Formula  Space group  Case  Functional  Remark  DOS within ~0.4 eV of EF [states/eV per atom]
TiMo₂TaS₈  P-6m2  Se incorporated on the S sublattice (site 1 of 4), 12.5% Se doping  HSEsol  -  0.213
Au2Ag  I41/amd  neutral Au interstitial, 24-atom cell  DFT-HSE06  -  0.233
Ca₅Ge₃  I4/mcm  -  DFT-r2SCAN  -  0.473
NbPd₁₄Zn  P4/mmm  In incorporated on the Pd sublattice (site 1 of 5), substituted fraction x = 1/28  DFT-PBEsol  doubtful: the average over energy may be far from the value at the Fermi level itself, and can even change the other way  0.950
IrRh  Pmmn  neutral Ir antisite on the Rh site, 32-atom supercell  DFT-HSE06  -  0.815
Zr₄CuSe₄S₄  I-4m2  P incorporated on the S sublattice, substituted fraction x = 1/8  SG4  -  0.239
Nb₂RhAl₃  P6₃/mmc  -  AM05  -  0.598
SrCu  Pnma  neutral interstitial B, 32-atom supercell  BEEF-vdW  -  0.582